Simulation summary

We ran DFT-r2SCAN on orthorhombic V₅W₃ [Cmmm, orthorhombic] and found that its unscreened plasma energy of free electrons is 6.94 eV, its least unscreened plasma energy over polarisations is 6.78 eV, its lowest plasmon is 11.12 eV, its plasmonic quality −ε1/ε2 at 633 nm is 0.01, its sunlight absorbed by an opaque piece is 36 % and its daylight through a 10 nm film is 18 %. When monoclinic AtFr₅O₆ [C2/m, monoclinic] is calculated with r2SCAN+rVV10, the hole mass (at 9° from [101]) is 3.5 m_e, the hole mass (at 12° from [10−1]) is 7.0 m_e and the hole mass (along b) is 19 m_e. We ran DFT-r2SCAN on orthorhombic Ca₃Ga₂GeSi [Imm2, orthorhombic] and found that its permittivity at 633 nm (ε1) is 13 and its permittivity at 633 nm (ε2) is 12. We ran DFT-r2SCAN on rhombohedral MgPdSrZn [R3m, rhombohedral] and found that its bulk modulus is 44 GPa. When Sc6CuSn2 [P-62m] is calculated with DFT-r2SCAN, the resistivity times mean free path along worst axis is 70.4 ×10⁻¹⁶ Ω m² and the spin polarisation of current is 21 %. We ran DFT-r2SCAN on Mg5AgZn4 [P4/mmm] and found that its width of hyperbolic range is 0.00 eV and its mean interband ε2 from 800 to 2500 nm is 63. We ran DFT-HSE06 on Li2YNpTe4 [P2/m] and found that its calculated least direct gap is 1.26 eV. We ran DFT-r2SCAN on LaPdPtIn2 [P4/nmm] and found that its absorption of a small sphere in water (400 to 700 nm) is 25 μm²/μm³ and its absorption of a small sphere in water (700 to 1350 nm) is 6.2 μm²/μm³.